Calculations on SrMn2(PO4)2 (R-3) with r2SCAN+U yield a principal EFG component V$_{zz}$ at the Sr site of 0.96 ×10²¹ V/m², a η of the EFG at Sr of 0.00, a size of the Sr NMR quadrupolar coupling C$_{Q}$ of 7.09 MHz, a highest ν$_{NQR}$(Sr) of 1.18 MHz, a principal EFG component V$_{zz}$ at the Mn site of -0.42 ×10²¹ V/m² and a η of the EFG at Mn of 0.00.
Calculations on InTi$_{2}$Zr (#123) with DFT-r2SCAN yield a principal EFG component V$_{zz}$ at the Zr site of -1.33 ×10²¹ V/m², a η of the EFG at Zr of 0.00, a size of the Zr NMR quadrupolar coupling C$_{Q}$ of 5.65 MHz, a highest ν$_{NQR}$(Zr) of 1.70 MHz, a principal EFG component V$_{zz}$ at the Ti site of -2.49 ×10²¹ V/m² and a η of the EFG at Ti of 0.37.